First-principles data

bare amorphous HfO2, reaction Hf(NMe2)4 → Hf(NMe2)3* + NMe2* (Hf(NMe2)4 = tetrakis(dimethylamido)hafnium) at a full inhibitor layer of butanethiol (bound by BuSH → C4H9S* + H*; 0.8 per nm²), 1.19 nm² cell by r²SCAN+rVV10 (remark: not checked against measurements; an unconfirmed saddle; one patch of a glass that a learned potential made) => ETS relative to the separated reactants -1.95 eV, activation energy from the adsorbed state 1.31 eV, increase in TS energy caused by the inhibitor, relative to the uninhibited surface, each at its best site 1.54 eV
bare (100) face of TiN, reaction Ru(cymene)(chd) → Ru(cymene)* + chd* (Ru(cymene)(chd) = (1,3-cyclohexadiene)(p-cymene)ruthenium) at a full inhibitor layer of butanethiol (bound by BuSH → C4H9S* + ½ H2; 5.6 per nm²), cell footprint 1.78 nm², gas pressure set to 10 Pa by transition-state theory on rev-vdW-DF2//r²SCAN+rVV10 (remark: not checked against measurements; a structure isn't fully relaxed; a surface atom is drawn up, over an unknown barrier; from a constrained structure, not a true saddle; its electronic state is in doubt; the final products' energy is unknown; the inhibitors move aside, over an unknown barrier; the reference layer relaxed to a lower form; the top may be a constrained point on the way into the layer; with estimated vibrations) => log10(net TOF / s⁻¹) at 150 °C, without competing reactions -105.0, log10(net TOF / s⁻¹) at 250 °C, without competing reactions -85.4, log10(net TOF / s⁻¹) at 350 °C, without competing reactions -72.1
W (110), bare, reaction [C4H9S]* + WCl5 → Cl* + [C4H9S]WCl4 at a full inhibitor layer of butanethiol (bound by BuSH → C4H9S* + ½ H2; 6.1 per nm²), cell footprint 1.48 nm², gas pressure set to 10 Pa by transition-state theory on optB88-vdW//r²SCAN+rVV10 (remark: not checked against measurements; a higher saddle may lie on the way; an inhibitor lifts off the surface, over an unknown barrier; from a constrained structure, not a true saddle; includes a rearrangement of the surface; the top may be a constrained point on the way into the layer; with estimated vibrations) => log10(k_−1/s⁻¹) for the reverse step at 400 °C 8.9, log10 of the reactive sticking coefficient at 400 °C -16.8
amorphous SiO₂ with 4.1×10¹⁴ OH/cm², reaction O-H* + Mo(MeCp)(CO)2(NO) → O-Mo(CO)2(NO)* + MeCpH (Mo(MeCp)(CO)2(NO) = dicarbonyl(methylcyclopentadienyl)(nitrosyl)molybdenum) at a full inhibitor layer of bis(dimethylamino)dimethylsilane (bound by SiMe2(NMe2)2 + H* → SiC4H12N* + C2H7N; 2.1 per nm²), less one molecule per cell,, cell footprint 1.45 nm², gas pressure set to 10 Pa by transition-state theory on rev-vdW-DF2//r²SCAN+rVV10 (remark: not checked against measurements; a higher saddle may lie on the way; an unconfirmed saddle; one patch of a glass that a learned potential made; the reference layer relaxed to a lower form; the slab has a lower form; with estimated vibrations) => log10(net TOF / s⁻¹) at 150 °C, without competing reactions -16.6, log10(net TOF / s⁻¹) at 250 °C, without competing reactions -13.8, log10(net TOF / s⁻¹) at 350 °C, without competing reactions -11.9